- NbPdSi [Pnma, No. 62], (0 0 1) slab, 15.0 Å film: DFT-PBE average DOS within approximately ±0.2 eV of the Fermi level 0.694 states/eV per atom
- Ni2MnGa, (100) film, about 8 Å thick ({110} on the underlying tetragonal axes), with Sc for the outermost Mn: DFT-r2SCAN average DOS within approximately ±0.2 eV of the Fermi level 0.550 states/eV per atom, spin polarization ratio near the Fermi energy -13.46 %, maximum site-projected spin moment 3.506 Bohr magnetons
- Li [Im-3m], (110) surface, 12.1 Å film: DFT-PBE average DOS within approximately ±0.2 eV of the Fermi level 0.515 states/eV per atom
- DyMn$_{2}$Si$_{2}$ [I4/mmm, No. 139]: DFT-PBEsol average DOS within approximately ±0.2 eV of the Fermi level 1.693 states/eV per atom, spin polarization ratio near the Fermi energy -72.32 %, maximum site-projected spin moment 4.757 Bohr magnetons
- hcp Cd [P63/mmc], (0001) surface, 15.9 Å film: PBEsol+D3(BJ) (remark: doubtful) average DOS within approximately ±0.2 eV of the Fermi level 0.275 states/eV per atom
- NbWMo [Fmm2], (010) surface, 9.1 Å film: DFT-PBE average DOS within approximately ±0.2 eV of the Fermi level 0.858 states/eV per atom
- orthorhombic platinum silicide [Pnma, No. 62], (0 1 0) slab, 7.3 Å film: PW91 average DOS within approximately ±0.2 eV of the Fermi level 0.385 states/eV per atom
- 6R-tantalum disulfide [R3m, No. 160], isolated sheet, 1 layer: DFT-r2SCAN average DOS within approximately ±0.2 eV of the Fermi level 0.472 states/eV per atom
- NiAl3 [R-3m], (11-20) surface, 8.6 Å film: DFT-PBEsol average DOS within approximately ±0.2 eV of the Fermi level 0.442 states/eV per atom
- zirconium carbide, (001)-oriented film, about 9 Å thick, with Ti for the outermost Zr: RPBE average DOS within approximately ±0.2 eV of the Fermi level 0.156 states/eV per atom
- yttrium monobromide [P$\bar{3}$m1, No. 164]: r²SCAN+SOC average DOS within approximately ±0.2 eV of the Fermi level 1.384 states/eV per atom, mean Fermi velocity ⟨v$_{F}$⟩ 2.006 10⁵ m/s
- hcp indium, (0001) slab, 10.5 Å film: DFT (LDA) average DOS within approximately ±0.2 eV of the Fermi level 0.343 states/eV per atom
- ordered PtS$_{0.5}$Se$_{1.5}$ [P2/m, No. 10], isolated sheet, 2 layers: r²SCAN+rVV10 (remark: doubtful) average DOS within approximately ±0.2 eV of the Fermi level 0.100 states/eV per atom
- ordered ThSi$_{0.5}$Ge$_{0.5}$, (010)-oriented film, about 12 Å thick (on the ordered crystal's own axes): DFT-PBEsol average DOS within approximately ±0.2 eV of the Fermi level 0.908 states/eV per atom
- β-molybdenum monoboride [Cmcm, No. 63], (0 0 1) slab, 4.6 Å film: PW91 average DOS within approximately ±0.2 eV of the Fermi level 0.802 states/eV per atom
- MnP-type iridium monosilicide, (1 0 0) slab, 11.1 Å film: DFT-PBE average DOS within approximately ±0.2 eV of the Fermi level 0.636 states/eV per atom
- NaCl-type lutetium monoselenide, (1 1 0) slab, 9.8 Å film: DFT (LDA) average DOS within approximately ±0.2 eV of the Fermi level 0.716 states/eV per atom
- NbSi$_{4}$Ti [F222, No. 22], (1 1 0) slab, 6.2 Å film: DFT-PBE average DOS within approximately ±0.2 eV of the Fermi level 0.644 states/eV per atom
- SnSiO4, (010) film, about 10 Å thick ({110} on the underlying tetragonal axes), with Se for the outermost O: WC average DOS within approximately ±0.2 eV of the Fermi level 0.166 states/eV per atom
- NiRu, (101)-oriented film, about 8 Å thick ({111} on the underlying cubic axes), with Cu for the outermost Ni: DFT-PBE average DOS within approximately ±0.2 eV of the Fermi level 1.309 states/eV per atom
- CaC2-type lanthanum dicarbide: DFT-PBEsol average DOS within approximately ±0.2 eV of the Fermi level 0.335 states/eV per atom, mean Fermi velocity ⟨v$_{F}$⟩ 7.360 10⁵ m/s
- MoTi [Cmmm, No. 65], (1 0 0) slab, 7.9 Å film: DFT-PBE average DOS within approximately ±0.2 eV of the Fermi level 1.302 states/eV per atom
- C$_{2}$TaV [P4/mmm, No. 123], (1 1 0) slab, 10.9 Å film: DFT-r2SCAN average DOS within approximately ±0.2 eV of the Fermi level 0.530 states/eV per atom
- W2Mo [Cmmm], (100) surface, 9.0 Å film: PW91 (remark: doubtful) average DOS within approximately ±0.2 eV of the Fermi level 0.877 states/eV per atom